Calculations on the L11 PtCo (11-20) surface (space group #166) (slab thickness = 8.1 Å) with DFT (PBEsol) yield a density of states within about 0.2 eV of the Fermi level of 1.310 states/eV per atom, a spin polarisation near the Fermi level of -70.95 % and a largest spin moment on one atom of 2.078 μB.
With GFN1-xTB (tight binding), we obtain for neutral Si_C in Ge4Si3C (space group #160) (supercell size: 32 atoms) a density of states within about 0.4 eV of the Fermi level of 0.223 states/eV per atom.
Calculations on a (001) slab of LiTiO2 (≈8-Å-thick layer) with DFT (r2SCAN) yield a work function of 2.21 eV.
Calculations on InAl2Ga3N6 (space group Pm) with PET-MAD-S 1.6 (machine-learned potential) yield a volume of 11.7 Å³ per atom.
Calculations on YSc2Al3N6 (space group #10) with PET-MAD-S 1.6+D3(BJ) (machine-learned potential) (remark: doubtful: the cell and its end members may not have kept one structure) yield an energy of mixing from YSc5N6 and YAl5N6 in the P2/m structure of 162.4 meV/atom.
Calculations on the FeB-type TiSi (001) surface (space group #62) (slab thickness = 12.4 Å) with DFT (PBEsol) yield a density of states within about 0.2 eV of the Fermi level of 0.782 states/eV per atom.
With GFN1-xTB (tight binding), we obtain for ordered GaAs0.75P0.25 (space group #215) a transverse speed of sound in a polycrystal of 2.483 km/s and an elastic Debye temperature of 287.4 K.
With DFT (PBE), we obtain for CoCuAl (space group #216) a density of states within about 0.2 eV of the Fermi level of 1.023 states/eV per atom, a mean Fermi velocity of 2.585 10⁵ m/s, a spin polarisation near the Fermi level of -40.62 % and a largest spin moment on one atom of 0.668 μB.